{"compound": "GaIn2N3", "space_group": "I4/mmm", "system": "at the lattice parameters of Sc2GaN3", "method": "DFT-PBEsol", "theoretical bandgap energy [eV]": 0.8}
{"compound": "B2PSb", "space_group": "P-4m2", "method": "PBEsol0", "theoretical bandgap energy [eV]": 1.9}